First-principles data

VIrGe (F-43m), (100)-oriented surface, top layer VGe, then Ir
functional: DFT-r2SCAN
vacuum work function: 3.97 eV

Ca3NiAg (P21/m), (10-1)-oriented surface, top layer CaAg, then Ca
functional: DFT-r2SCAN
vacuum work function: 3.01 eV

Sc8As4Se3 (C2/m), (110)-oriented surface, top layer 3 Sc (out of 4 Sc), then As2Se2
functional: DFT-r2SCAN
vacuum work function: 2.96 eV

Y5Ge3 (P63/mcm), (0001)-oriented surface, top layer 2 Y, then Y3Ge3
functional: DFT-r2SCAN
vacuum work function: 2.36 eV

Sc4InAl3 (Pmma), (010)-oriented surface, top layer 2 Sc, then 2 Al
functional: DFT-r2SCAN
vacuum work function: 3.08 eV

Cu3MgFe2O8 (R-3m), (01-12)-oriented surface, top layer Cu2O4, then Fe
functional: DFT-r2SCAN
vacuum work function: 6.16 eV

CeNiAs (P-6m2), (10-11)-oriented surface, top layer As, then Ce
functional: DFT-r2SCAN
vacuum work function: 3.72 eV

AgIrSbO6 (P-31c), (10-10)-oriented surface, top layer a half-occupied layer of Ag2O4, then IrSb
functional: DFT-r2SCAN
vacuum work function: 6.49 eV

Sr2Rh (Fm-3m), (111)-oriented surface, top layer Sr, then Rh
functional: DFT-r2SCAN
vacuum work function: 2.39 eV

Ba5Ga2Al3Sn (P-6m2), (0001)-oriented surface, top layer a half-occupied layer of Ba, then BaSn
functional: DFT-r2SCAN
vacuum work function: 2.10 eV

MoBe12 (I4/mmm), (110)-oriented surface, top layer a half-occupied layer of Be, then 2 Be and 2 Be
functional: DFT-r2SCAN
vacuum work function: 4.90 eV

UPtGe (Imm2), (101)-oriented surface, top layer a half-occupied layer of Pt, then 2 Ge
functional: DFT-r2SCAN
vacuum work function: 4.58 eV